r²SCAN+rVV10 predicts that a C atom (in C6H16HfN2; bonded to 3 H and N; one of 2 alike) of the adsorbed product of the step O-Hf(NEtMe)3* + H → O-Hf(NEtMe)2* + HNEtMe (earlier: Hf(NEtMe)4 binds at O-H and loses NEtMe as HNEtMe) on α-cristobalite SiO$_{2}$(101) slab with single (Q3) silanols at a coverage of 4.9 nm⁻² (adsorbate coverage of 0.61 per nm²) (remark: the product may have lower forms) has a smallest bond length d(C–H) of 1.09 Å, a distance from C to its farthest bonded H neighbor of 1.10 Å, a C–N bond length of 1.45 Å and a z − z(top heavy atom of the adsorbate-free surface) of 4.0 Å. r²SCAN+rVV10 gives a C atom (bonded to 3 H and N; one of 8 alike) of intact adsorbed Hf(NMe2)4 on clean Rh(111) surface (adsorbate coverage of 1.01 per nm²) a smallest bond length d(C–H) of 1.09 Å, a distance from C to its farthest bonded H neighbor of 1.11 Å, a C–N bond length of 1.47 Å and a z − z(top heavy atom of the adsorbate-free surface) of 2.8 Å. r²SCAN+rVV10 gives a C atom (in C2H6Al; bonded to 3 H and Al; one of 2 alike) of reacted AlMe3 (split into C2H6Al (on F) and CH3 (on Al)) on Al$_{2}$O$_{3}$ (amorphous, 7.2 surface F per nm²) (adsorbate coverage of 0.90 per nm²) (remark: one small patch, and a learned potential made the glass; the surface is metastable, as it has a lower form; other products may be lower) a smallest bond length d(C–H) of 1.09 Å, a distance from C to its farthest bonded H neighbor of 1.10 Å, a C–Al bond length of 1.94 Å and a z − z(top heavy atom of the adsorbate-free surface) of -0.1 Å. r²SCAN+rVV10 predicts that a C atom (bonded to 3 H and C) of intact adsorbed EtCOOH on pristine RuAl (110) facet (adsorbate coverage of 1.00 per nm²) has a smallest bond length d(C–H) of 1.09 Å, a distance from C to its farthest bonded H neighbor of 1.10 Å, a bond distance R(C–C) of 1.52 Å and a z − z(top heavy atom of the adsorbate-free surface) of 3.3 Å.